{"formula": "AuGeSc", "sg": "P63mc", "xc": "PBEsol", "mean linear thermal expansion coefficient at 300 K (full QHA, PBEsol) [10⁻⁶/K]": 13.2, "fraction of the positive expansion contribution compensated by NTE modes (mode Grüneisen parameter γ_i < 0) at 300 K, calculated with PBEsol [%]": 0.00}